Calculated properties

| formula | symmetry | functional | formation energy per atom [eV atom⁻¹] |
|---|---|---|---|
| Na4PbTi3(CN2)8 | R-3m | DFT (r2SCAN) | -0.47 |
| BaPtCd | F-43m | r²SCAN+rVV10 | -0.49 |
| SrCu3SbO5 | P2221 | DFT (r2SCAN) | -1.44 |
| CaFeCuAs2 | P3m1 | DFT (r2SCAN) | -0.58 |